Simulation summary

Task: estimate the r²SCAN+U+rVV10 result for CrSbI₆ (C2, monoclinic).
Answer: mean Bader charge (Cr) 1.26 e, mean Bader charge (Sb) 1.05 e and mean Bader charge (I) -0.38 e

Task: estimate the r²SCAN+U result for Fe₁₀O₉F₁₁ (P1, triclinic).
Answer: mean Bader charge (Fe) 1.95 e, mean Bader charge (O) -1.20 e and mean Bader charge (F) -0.79 e